| Crystal | Space group | Theory | Theoretical bandgap energy [eV] |
|---|---|---|---|
| Sc₃InGaN₅ | No. 44 | hybrid DFT (HSE06) | 2.14 |